First-principles data

Q: What does r2SCAN give for Na2CdBr4 [Cmmm] (-1.5% uniaxial strain parallel to [001])?
A: The median optical transition energy E_med is 8.855 eV, the E_strained − E_unstrained is 0.774 meV atom⁻¹ and the σ (uniaxial, tension positive) is -0.515 GPa.

Task: estimate the HSE06 result for Cu4B4TeSSe6 [P1].
Answer: calculated direct band gap 2.236 eV

Task: estimate the rSCAN result for Sr2LaMn2O7 [I4mm] (FM).
Answer: net spin moment 0.58 Bohr magnetons per atom

Q: What does r2SCAN+D3(BJ)-ATM give for Au5Cu3 [I4mm]?
A: The mean atomic volume is 15.2 A^3/atom.

Task: estimate the r2SCAN result for Hf2FeSi [Amm2].
Answer: mean density of states in a window of roughly ±0.2 eV centred on E_F 0.559 states/eV per atom and average v_F 2.792 10⁵ m/s

Q: What does HSE06+D3 give for C2HgN2S2 [C2/m]?
A: The calculated direct band gap is 3.618 eV and the hole eff. mass (directional harmonic avg.) is 1.228 m0.

Q: What does PET-OMAD-S (machine-learned potential) give for ordered MgAs0.5P3.5 [P1] (-2% uniaxial strain parallel to [001])?
A: The E_strained − E_unstrained is 2.623 meV atom⁻¹ and the σ (uniaxial, tension positive) is -2.083 GPa.

Q: What does PET-OMat-S (machine-learned potential) give for Ni4Ag3 [I4/mmm]?
A: The lowest zone-center optical phonon frequency (negative if imaginary) is 62.78 cm^-1.

Task: estimate the HSE06 result for KInMo2O8 [P-3m1] (constrained to the RbInMo2O8 lattice).
Answer: mean distance to the closest neighbouring atom 1.891 angstrom and mean distance between the potassium site and the 20 closest atoms 3.522 angstrom

Task: estimate the HSE06 result for Cr3Si-type V3Ge ([110]–[001] shear strain: +5.4%).
Answer: mean density of states in a window of roughly ±0.2 eV centred on E_F 0.800 states/eV per atom, E_strained − E_unstrained 3.900 meV atom⁻¹ and stress in shear 2.345 GPa

Q: What does SevenNet-l3i5 (machine-learned potential) give for Cu5Ag4 [I4/m] (remark: without LO-TO splitting)?
A: The highest phonon wavenumber at q = 0 (without LO–TO splitting) is 201 cm^-1.

Task: estimate the HSE06 result for L21 TiCu2Al ((111) plane strained biaxially by +1.2%).
Answer: calculated band gap 0.00 eV

Q: What does r2SCAN+rVV10 give for BaMgAuSi2 [I-4m2]?
A: The mean density of states in a window of roughly ±0.2 eV centred on E_F is 0.275 states/eV per atom.

Task: estimate the r2SCANh result for Bi2WO6 [Aea2] ((001) plane strained biaxially by -1.5%).
Answer: calculated direct band gap 3.314 eV

Task: estimate the HSE06+D3 result for C6H6IP [P21/m] (-1.6% uniaxial strain along [010]).
Answer: calculated direct band gap 3.863 eV

Q: What does PBE0 give for IrInS4 [P2/m]?
A: The mean atomic volume is 19.3 A^3/atom.